{"compound": "ordered Zr0.5Ti0.5MoSi", "space_group": "#99", "method": "WC", "remark": "doubtful: it includes the strain energy of another functional's geometry", "ΔHf [eV per atom]": -0.59}
{"compound": "ordered Hf0.5Ti0.5Si", "space_group": "#31", "method": "r²SCAN", "ΔHf [eV per atom]": -0.82}
{"compound": "In2BAlAs4", "space_group": "R3m", "method": "rev-vdW-DF2", "remark": "doubtful: it includes the strain energy of another functional's geometry", "ΔHf [eV per atom]": 0.02}
{"compound": "La3YS8", "space_group": "#1", "method": "rev-vdW-DF2", "remark": "doubtful: it includes the strain energy of another functional's geometry", "ΔHf [eV per atom]": -1.96}
{"compound": "Fe2Co3Pd", "space_group": "#99", "method": "r2SCAN+rVV10", "ΔHf [eV per atom]": -0.05}
{"compound": "Na2MgSiS4", "space_group": "I-42m", "method": "GGA-PBEsol", "ΔHf [eV per atom]": -1.12}
{"compound": "Nb2MoO8", "space_group": "#1", "method": "GGA-PBEsol", "ΔHf [eV per atom]": -2.44}
{"compound": "Sc2SiSe", "space_group": "#123", "method": "MS-B86bl", "ΔHf [eV per atom]": -1.15}
{"compound": "MgZn2Hg3S5Se", "space_group": "#8", "method": "LAK", "remark": "doubtful: it includes the strain energy of another functional's geometry", "ΔHf [eV per atom]": -0.64}
{"compound": "HfZr2TaN4", "space_group": "P3m1", "method": "N12", "ΔHf [eV per atom]": -1.48}
{"compound": "Zr3N2O3", "space_group": "#63", "method": "DFT-LDA", "remark": "doubtful: it includes the strain energy of another functional's geometry", "ΔHf [eV per atom]": -3.01}
{"compound": "MgLu3C", "space_group": "#221", "method": "vdW-DF-cx", "ΔHf [eV per atom]": -0.25}
{"compound": "CoRhAg2Te8", "space_group": "#12", "method": "GGA-PBEsol", "ΔHf [eV per atom]": -0.17}
{"compound": "TiPtAg", "space_group": "#107", "method": "SCAN+rVV10", "ΔHf [eV per atom]": -0.66}
{"compound": "CaLaPd", "space_group": "#63", "method": "r²SCAN", "ΔHf [eV per atom]": -0.56}
{"compound": "Rb2ZrCl4Br2", "space_group": "#139", "method": "r²SCAN", "ΔHf [eV per atom]": -2.19}
{"compound": "Ti3Mo3C4N2", "space_group": "#99", "method": "PET-OMAD-S (machine-learned potential)", "ΔHf [eV per atom]": -0.71}
{"compound": "VCo3Zn2", "space_group": "P4/mmm", "method": "DFT-LDA", "remark": "doubtful: it includes the strain energy of another functional's geometry", "ΔHf [eV per atom]": -0.20}
{"compound": "Al2BiPTe4", "space_group": "#10", "method": "HSE", "remark": "doubtful: it includes the strain energy of another functional's geometry", "ΔHf [eV per atom]": 0.03}
{"compound": "Hf3Sc3Ru4Ga2", "space_group": "#139", "method": "PET-OMat-S (machine-learned potential)", "ΔHf [eV per atom]": -0.66}
{"compound": "LuSc2In2N5", "space_group": "Imm2", "method": "rev-vdW-DF2", "remark": "doubtful: it includes the strain energy of another functional's geometry", "ΔHf [eV per atom]": -1.15}
{"compound": "CuHfSn", "space_group": "#186", "method": "SCAN", "remark": "doubtful: it includes the strain energy of another functional's geometry", "ΔHf [eV per atom]": -0.34}
{"compound": "Er2O2S", "space_group": "#164", "method": "GGA-PBEsol", "ΔHf [eV per atom]": -3.06}
{"compound": "HgZnPb2Bi4", "space_group": "I-4", "method": "r²SCAN", "ΔHf [eV per atom]": 0.13}